Simulation summary

| formula | case | method | Si-Br Wiberg bond order (bond to the leaving group) | intrinsic atomic orbital charge on the central Si [e] | intrinsic atomic orbital charge on the leaving Br [e] |
|---|---|---|---|---|---|
| second transition state in the aqueous cleavage of the Si-Br bond of Si(SiH3)3-Br (a cluster model of silicon after a halogen's etch) by HF | 6 further explicit waters, etchant at 1 mol/L, associative path; at this point: 2 H transfers | ωB97M-V/SMD//B3LYP-D4 | 0.20 | 0.46 | -0.67 |